{"compound": "tetragonal Ti5Si4", "space_group": "P4_12_12, #92", "system": "Ti-site Hf (14-fold site), 1 in every 20 substituted", "method": "PBEsol", "density of electronic states g(E) within roughly 0.4 eV on either side of the Fermi level [states/eV per atom]": 0.624}
{"compound": "cubic Au12Ge", "space_group": "Im-3, #204", "system": "Au-site Cu, 8.33% Cu doping", "method": "r2SCAN", "density of electronic states g(E) within roughly 0.4 eV on either side of the Fermi level [states/eV per atom]": 0.316}
{"compound": "rhombohedral ZrTi4N2", "space_group": "R-3m, #166", "system": "Ti-site W (site 2 of 2), 1 in every 16 substituted", "method": "r2SCAN", "ΔE_sub [eV]": 1.79}
{"compound": "TiPt", "system": "thin film exposing the (110) face, ~8 Å thick, outermost Pt replaced by Pd", "method": "HSE06", "workfunction [eV]": 4.12}
{"compound": "trigonal CsTiO6I", "space_group": "P312, #149", "system": "neutral interstitial Ar, pure-element reservoirs, 27-atom supercell", "method": "MACE-MPA-0 (machine-learned potential)", "energy of formation [eV]": 0.76}
{"compound": "monoclinic Y6C2PS3 (010)", "space_group": "C2/m, #12", "system": "d_slab = 5.6 Å", "method": "PBEsol", "surface formation energy [J/m^2]": 2.00}
{"compound": "tetragonal Fe2HfF8 (110)", "space_group": "I-42m, #121", "system": "d_slab = 3.5 Å", "method": "SOGGA", "magnetic moment per atom [Bohr magnetons per atom]": 0.73}
{"compound": "Mo3S2Se4", "space_group": "Cm", "method": "r2SCAN", "computed E_g [eV]": 0.96}